DFT results

r2SCAN+rVV10 predicts that w-ZnO with a 180° domain wall on (31-40) (IDB* wall with one kink per 3.5 unit cells, moving by kink propagation, +3% biaxial strain in the basal plane) has a ⟨d(Zn)⟩ in the domain interior of 1.988 Å, a mean bond length d$_{av}$ of Zn in the domain-wall layer of 1.991 Å and an average Zn bond length at the saddle point of domain-wall motion of 1.995 Å.